{"compound": "Li₂Ga₂SSe₃", "space_group": "P3m1, no. 156", "method": "PBE+D3(BJ)", "formation energy per atom [eV per atom]": -0.54}
{"compound": "SnSiC₂", "space_group": "Pmm2, no. 25", "method": "rSCAN", "remark": "doubtful: it includes the strain energy of another functional's geometry", "formation energy per atom [eV per atom]": 0.77}